{"formula": "tetragonal BaO3Ti", "sg": "P4mm", "xc": "GLLB-SC", "remark": "doubtful", "hole effective mass (harmonic mean over directions) [m_0]": 1.416}
{"formula": "Ca2O6SnTi", "sg": "P4/mmm", "xc": "DFT-r2SCAN", "remark": "doubtful", "hole effective mass (harmonic mean over directions) [m_0]": 1.164}